Simulation summary

We ran r²SCAN on a S_{O} center in H₂Cu₃O₂F₄ [P2₁/c, monoclinic] (site fraction 1/8) (remark: not the ground state) and found that its total spin moment per cell is 12 Bohr magnetons and its largest atomic spin magnetic moment is 0.762 Bohr magnetons. We ran PBEsol on a neutral Cl vacancy (site 1 of 2) in Ag2PbSnCl6 [R3] (30-atom cell) and found that its total spin moment per cell is 1 Bohr magnetons and its largest atomic spin magnetic moment is 0.106 Bohr magnetons. When a neutral V_{Cl} center in ordered LiCl₀.₅Br₀.₅ [P4̄m2, tetragonal] (periodic cell with 32 atoms) is calculated with PBEsol, the total spin moment per cell is 0.999 Bohr magnetons and the largest atomic spin magnetic moment is 0.014 Bohr magnetons. When a Sb_{Si} center in BeAg₂SiS₄ [I4̄, tetragonal] (site fraction 1/5) is calculated with r²SCAN, the total spin moment per cell is 1 Bohr magnetons and the largest atomic spin magnetic moment is 0.131 Bohr magnetons. When C substituting for N (4-fold site) in LaTaN2O [Pmc21] (1 in 16) is calculated with r2SCAN+D3(BJ)-ATM, the total spin moment per cell is 1 Bohr magnetons and the largest atomic spin magnetic moment is 0.455 Bohr magnetons. When a Br_{O} center (2-fold site) in MgV₂O₆ [C2/m, monoclinic] (site fraction 1/36) is calculated with r²SCAN, the total spin moment per cell is 0.998 Bohr magnetons and the largest atomic spin magnetic moment is 0.881 Bohr magnetons. We ran PBEsol on a Cd_{In} center in In₂GeSiO₇ [Cm, monoclinic] (site fraction 1/6) and found that its total spin moment per cell is 0.990 Bohr magnetons and its largest atomic spin magnetic moment is 0.095 Bohr magnetons. When an In_{Ge} center in Sr₂GeO₄ [P2₁/c, monoclinic] (site fraction 1/4) is calculated with PBEsol+D3(BJ), the total spin moment per cell is 0.999 Bohr magnetons and the largest atomic spin magnetic moment is 0.443 Bohr magnetons. We ran EV93 on a Sb_{Se} center in MgAl₂Se₄ [I4̄, tetragonal] (site fraction 1/20) and found that its total spin moment per cell is 0.994 Bohr magnetons and its largest atomic spin magnetic moment is 0.323 Bohr magnetons. When a Ge_{O} center (4-fold site) in Ca₂Ga₂O₅ [Ima2, orthorhombic] (site fraction 1/20) is calculated with AM05, the total spin moment per cell is 2 Bohr magnetons and the largest atomic spin magnetic moment is 0.675 Bohr magnetons. We ran r2SCAN+rVV10 on a Rb_{Ba} center (6-fold site) in Ba₃V₂O₈ [R3̄m, rhombohedral] (site fraction 1/6) and found that its total spin moment per cell is 1 Bohr magnetons and its largest atomic spin magnetic moment is 0.278 Bohr magnetons. We ran r²SCAN on a neutral V_{Sr} center (12-fold site) in Ruddlesden-Popper Sr₃Mn₂O₇ (periodic cell with 48 atoms) (remark: not the ground state) and found that its total spin moment per cell is 26 Bohr magnetons and its largest atomic spin magnetic moment is 2.532 Bohr magnetons. When a neutral V_{H} center (site 4 of 4) in AgCN₄H₄ [P1̄, triclinic] (periodic cell with 40 atoms) is calculated with rVV10, the total spin moment per cell is 1 Bohr magnetons. When a neutral V_{H} center (site 4 of 5) in Engel's salt (KMgH₉C₂O₁₀) (periodic cell with 46 atoms) is calculated with r²SCAN, the total spin moment per cell is 1 Bohr magnetons and the largest atomic spin magnetic moment is 0.418 Bohr magnetons. We ran r²SCAN on a neutral V_{Ca} center in CaLa₂O₄ [Fd3̄m, cubic] (periodic cell with 28 atoms) and found that its total spin moment per cell is 2 Bohr magnetons and its largest atomic spin magnetic moment is 0.149 Bohr magnetons. We ran PBEsol on In3TiGa5Sb9 [Cc] (far pair) (remark: doubtful: the moment doesn't fit the electron count, so bands are partly filled on this k-mesh) and found that its total spin moment per cell is 1.882 Bohr magnetons and its largest atomic spin magnetic moment is 0.735 Bohr magnetons. We ran LDA on a Te_{I} center in ZrI₃ [P6₃/mcm, hexagonal] (dopant: Te, 16.7%) (remark: doubtful) and found that its total spin moment per cell is 0.443 Bohr magnetons and its largest atomic spin magnetic moment is 0.104 Bohr magnetons. When a Si_{S} center in SO₃ [P2₁/c, monoclinic] (site fraction 1/8) is calculated with r2SCAN+D3(BJ), the total spin moment per cell is 2 Bohr magnetons and the largest atomic spin magnetic moment is 0.757 Bohr magnetons. When a Cu_{W} center in ReO3-type WO₃ (dopant: Cu, 6.25%) is calculated with r²SCAN (remark: doubtful), the total spin moment per cell is 5 Bohr magnetons and the largest atomic spin magnetic moment is 1.161 Bohr magnetons. When an Ir_{Ta} center in γ-Ba₄Ta₂O₉ [P6₃/m, hexagonal] (site fraction 1/4) is calculated with r²SCAN, the total spin moment per cell is 2 Bohr magnetons and the largest atomic spin magnetic moment is 1.143 Bohr magnetons. We ran PBEsol on Cu substituting for Rh in FeIr9Rh2 [P4/mmm] (1 in 8) (remark: doubtful) and found that its total spin moment per cell is 7.988 Bohr magnetons. When a Zr_{La} center in Na₂LaBiTe₄ [P2/m, monoclinic] (site fraction 1/4) is calculated with r2SCAN+D3(BJ)-ATM, the total spin moment per cell is 1 Bohr magnetons and the largest atomic spin magnetic moment is 0.656 Bohr magnetons. We ran optPBE-vdW on Au substituting for Y (site 1 of 2) in cubic Y2O3 [Ia-3] (1 in 16) and found that its total spin moment per cell is 1.998 Bohr magnetons and its largest atomic spin magnetic moment is 0.822 Bohr magnetons. When a Pb_{Ni} center in Ni (site fraction 1/27) is calculated with r²SCAN (remark: doubtful), the total spin moment per cell is 16.77 Bohr magnetons. We ran WC on a neutral Nᵢ center in ordered In₀.₄Ga₀.₆N [Cm, monoclinic] (periodic cell with 30 atoms) and found that its total spin moment per cell is 1.04 Bohr magnetons and its largest atomic spin magnetic moment is 0.457 Bohr magnetons. We ran r²SCAN on a Se_{Bi} center (site 1 of 2) in ordered Rb₁.₅K₀.₅NaBi [P3m1, trigonal] (site fraction 1/8) (remark: doubtful) and found that its total spin moment per cell is 0.234 Bohr magnetons and its largest atomic spin magnetic moment is 0.009 Bohr magnetons. When a Fe_{In} center in pyrochlore In₂Si₂O₇ (site fraction 1/8) is calculated with r²SCAN, the total spin moment per cell is 5 Bohr magnetons and the largest atomic spin magnetic moment is 3.973 Bohr magnetons. When a Pt_{Au} center (site 1 of 3) in ScAu₃O₆ [P1̄, triclinic] (site fraction 1/9) is calculated with r²SCAN, the total spin moment per cell is 1 Bohr magnetons and the largest atomic spin magnetic moment is 0.407 Bohr magnetons. When Li substituting for Hg in Mg2HgZnTe4 [P-4m2] (1 in 4) is calculated with r2SCAN+D3(BJ) (remark: doubtful), the total spin moment per cell is 0.249 Bohr magnetons and the largest atomic spin magnetic moment is 0.035 Bohr magnetons. When an Au_{Pd} center in SrPdF₅ [C2/c, monoclinic] (dopant: Au, 25%) is calculated with r²SCAN (remark: doubtful: a missing or small moment may come from starting with too little spin, or none), the total spin moment per cell is 1 Bohr magnetons and the largest atomic spin magnetic moment is 0.490 Bohr magnetons. When a Se_{O} center in Ni₂SiO₄ [Fd3̄m, cubic] (site fraction 1/16) is calculated with PBEsol (remark: doubtful: the moment doesn't fit the electron count, so bands are partly filled on this k-mesh), the total spin moment per cell is 15.55 Bohr magnetons and the largest atomic spin magnetic moment is 1.573 Bohr magnetons. We ran r²SCAN on a neutral V_{Mo} center (next to 6 S) in a sheet of Mo₃S₅Te (periodic cell with 27 atoms) (remark: doubtful: the moment doesn't fit the electron count, so bands are partly filled on this k-mesh) and found that its total spin moment per cell is 2.5 Bohr magnetons and its largest atomic spin magnetic moment is 0.210 Bohr magnetons.